Simulation summary

Calculations on Pt [Fm-3m] (in shear on (001) along [100], other stresses relaxed) with r²SCAN (remark: a lower, probably false magnetic state was set aside) yield a distance between the Pt-Pt neighbours that the load stretches most (at 4.7% shear strain) of 2.877 Å, a distance between the Pt-Pt neighbours that the load stretches most (at 5.2% shear strain) of 2.890 Å, a distance between the Pt-Pt neighbours that the load stretches most (at 7% shear strain) of 2.935 Å and a distance between the Pt-Pt neighbours that the load stretches most (at 10.5% shear strain) of 3.043 Å.